monoclinic intermetallic PdInGa3 in No. 11 | r2SCAN meta-GGA | unscreened Drude plasma frequency ħω_p: 6.05 eV | minimum unscreened ħω_p over polarizations: 4.37 eV | lowest plasmon excitation energy: 13.69 eV | localised surface plasmon Q factor (−ε1/ε2) for 633 nm light: 0.65 | solar absorptance of an opaque sample: 24 % | T_lum (film thickness 10 nm): 12 %
tetragonal Y2FeZnC (yttrium iron zinc carbide) in No. 123 | r2SCAN meta-GGA | dNN(Fe–C): 1.86 Å | dNN(Y–C): 2.48 Å | dNN(Y–Zn): 3.10 Å
triclinic C9H10O4 in No. 2 | HSE06 hybrid DFT | computed smallest valence-to-conduction band separation at the same k-point: 4.15 eV | computed electronic band gap Eg with SOC included: 4.15 eV
LuPdCuCd in F-43m | r2SCAN meta-GGA | unscreened plasma frequency: 6.65 eV | √⟨v_F²⟩: 7.95 ×10⁵ m/s | ρλ: 9.20 ×10⁻¹⁶ Ω m²
monoclinic intermetallic Ag3Au2Zn9 in No. 12 | r2SCAN meta-GGA | ε2 at 3 eV excluding the intraband (Drude) term: 11 | ε2 at 5 eV excluding the intraband (Drude) term: 3.2
CdCm6Si2S14 in P3 | r2SCAN meta-GGA | E_above_hull: 0.0 meV/atom | cohesive energy (E_coh): 5.01 eV atom⁻¹ | ρ_calc: 6.90 g/cm^3 | total magnetic moment: 0.00 μB per formula unit | heat of formation with spin-orbit effects included: -1.753 eV atom⁻¹
LiScTeS4 in Imma | r2SCAN meta-GGA | hole eff. mass (c direction): 0.25 m0 | effective hole mass parallel to a: 0.68 m0 | hole effective mass along the b axis: 1.0 m0
columbite-type MgV2O6 | r2SCAN meta-GGA | bulk elastic modulus: 149 GPa